Computed values

Ba2TiS2Te2 [I4/mmm], on the lattice of Ba2ZrS2Te2 by MGGAC => D(E) averaged from about 0.2 eV below to about 0.2 eV above E_F 0.118 states/eV per atom
SnBrI3 [P21], at 3 GPa by HSE06+D3(BJ) (remark: doubtful) => calculated lowest direct band-gap energy E_dir 2.229 eV
In₃Al₃As₂Sb₄ [P3m1, trigonal] by DFT-PBEsol => lowest optical phonon frequency at Γ (imaginary shown as negative) 25.34 cm⁻¹
CdB2GeO6 [R-3] by DFT-HSE06 => calculated lowest direct band-gap energy E_dir 5.762 eV